Calculated properties

WC run on TiHf2C3 [P-3m1], V_{Ti}^{0}, 24-atom supercell, referenced to the pure elements (remark: doubtful: it includes the strain energy of another functional's geometry) finished: defect formation energy = 9.37 eV
PBE+D3(BJ) run on γ-GaSe, Ga_{Se}^{0} (site 2 of 2), in the gallium-rich limit, using a cell of 28 atoms finished: defect formation energy = 1.96 eV
r²SCAN run on ordered BeZn0.5Cd1.5Te3 [P1], V_{Te}^{0} (site 4 of 6), 36-atom supercell, referenced to the pure elements finished: defect formation energy = 3.02 eV
rSCAN run on Si3Ge [Imm2], neutral Si interstitial, 32-atom cell, Si-rich (remark: doubtful: it includes the strain energy of another functional's geometry) finished: defect formation energy = 3.71 eV
LDA run on ordered Sn0.5Si0.5O2 [P-421m], V_{Si}^{0}, 24-atom supercell, referenced to the pure elements (remark: doubtful: it includes the strain energy of another functional's geometry) finished: defect formation energy = 14.14 eV
vdW-DF-C09 run on Ge2SiN4 [I-42d], V_{Si}^{0}, 28-atom supercell, referenced to the pure elements (remark: doubtful: it includes the strain energy of another functional's geometry) finished: defect formation energy = 10.25 eV
PBE+D3(BJ) run on BiSb3S3Te3 [P1], Sb_{i}^{0}, 30-atom supercell, referenced to the pure elements (remark: doubtful) finished: defect formation energy = 2.02 eV
PBEsol run on ordered Cd0.5Hg0.5Te [Cm], V_{Te}^{0} (site 5 of 6), 36-atom supercell, referenced to the pure elements finished: defect formation energy = 1.73 eV
PBEsol run on ordered Ga0.6Al0.4P0.2As0.8 [Cm], O_{i}^{0}, 30-atom supercell, referenced to the pure elements (remark: doubtful: it relaxed to a cell whose proportions differ from the given one's by over 8%) finished: defect formation energy = -2.28 eV
PBEsol run on α-TeO2 [P41212], V_{O}^{0}, in the oxygen-rich limit, using a cell of 24 atoms finished: defect formation energy = 2.72 eV
PBE run on Hf2S [P63/mmc], V_{Hf}^{0}, in the sulfur-rich limit, using a cell of 24 atoms finished: defect formation energy = 1.27 eV
PET-OMat-S (machine-learned potential) run on Al6GaSb7 [I-4m2], V_{Sb}^{0} (site 1 of 4), 28-atom supercell, referenced to the pure elements finished: defect formation energy = 2.61 eV
PBEsol run on ordered Hf0.5Zr0.5N [P4/nmm], V_{Zr}^{0}, 32-atom supercell, referenced to the pure elements finished: defect formation energy = 3.10 eV
r2SCAN+rVV10 run on ordered WSe0.25S1.75 [Cm], V_{S}^{0} (site 5 of 7), 24-atom supercell, referenced to the pure elements (remark: doubtful: it includes the strain energy of another functional's geometry) finished: defect formation energy = 3.50 eV
r²SCAN run on ordered Ga1.5Al0.5O3 [Cm], V_{O}^{0} (site 6 of 6), 30-atom supercell, referenced to the pure elements (remark: doubtful: it includes the strain energy of another functional's geometry) finished: defect formation energy = 6.03 eV
MACE-MPA-0 (machine-learned potential) run on AuMnSn [F-43m], neutral Au vacancy, 24-atom cell, from the pure elements finished: defect formation energy = 1.17 eV
PBE run on hexagonal V5Si3, v_{Si}^{0}, in the vanadium-rich limit, using a cell of 32 atoms finished: defect formation energy = 2.11 eV
MACE-MPA-0 (machine-learned potential) run on rock-salt ScN [Fm-3m], neutral O interstitial, 32-atom cell, N-rich finished: defect formation energy = 1.14 eV
PBEsol run on AlGaIn4N6 [P3m1], Ga_{i}^{0}, 36-atom supercell, referenced to the pure elements finished: defect formation energy = 3.41 eV
PBEsol run on Al9CuAgIr [P4mm], V_{Al}^{0} (next to 8 Al and 4 Ir), 24-atom supercell, referenced to the pure elements finished: defect formation energy = 0.31 eV
PET-OMat-S (machine-learned potential) run on wurtzite ZnSe [P63mc], neutral Zn-on-Se antisite, 36-atom cell, Zn-rich finished: defect formation energy = 2.56 eV
PET-OMat-S (machine-learned potential) run on hcp Ru [P63/mmc], neutral Ru vacancy, 36-atom cell, from the pure elements finished: defect formation energy = 2.78 eV
AM05 run on In2GaAlSb4 [P1], neutral Al vacancy, 32-atom cell, from the pure elements (remark: doubtful: it includes the strain energy of another functional's geometry) finished: defect formation energy = 2.32 eV
r2SCAN+D3(BJ)-ATM run on ordered W0.75Mo0.25S2 [P-6m2], V_{S}^{0} (site 1 of 4), 48-atom supercell, referenced to the pure elements finished: defect formation energy = 3.52 eV
PBE+D3(BJ) run on K3Cl2Br [P-6m2], Br_{i}^{0}, 24-atom supercell, referenced to the pure elements (remark: doubtful: it includes the strain energy of another functional's geometry) finished: defect formation energy = 0.29 eV
MACE-MPA-0 (machine-learned potential) run on HfNbTe4 [P-6m2], Te_{Nb}^{0}, 24-atom supercell, referenced to the pure elements (remark: doubtful: it includes the strain energy of another functional's geometry) finished: defect formation energy = 2.19 eV
PBEsol run on ScAlN2 [P3m1], neutral Al interstitial, 36-atom cell, from the pure elements finished: defect formation energy = 4.94 eV
PET-MAD-S 1.6 (machine-learned potential) run on RuCuAl4 [R-3m], neutral Ru vacancy, 24-atom cell, from the pure elements finished: defect formation energy = 1.76 eV
PBE run on Al3Pt2 [P-3m1], V_{Al}^{0} (6-fold site), in the aluminum-rich limit, using a cell of 30 atoms (remark: doubtful: it includes the strain energy of another functional's geometry) finished: defect formation energy = 2.17 eV
PBEsol run on Ga6N5As [P3m1], V_{N}^{0} (site 4 of 5), 36-atom supercell, referenced to the pure elements finished: defect formation energy = 3.67 eV
r2SCAN+rVV10 run on ordered WS0.25Se1.75 [Pm], V_{Se}^{0} (site 3 of 7), 24-atom supercell, referenced to the pure elements finished: defect formation energy = 3.23 eV
MACE-MPA-0 (machine-learned potential) run on ordered Mg0.5Zn0.5O [P3m1], V_{Mg}^{0} (site 1 of 3), 36-atom supercell, referenced to the pure elements finished: defect formation energy = 6.96 eV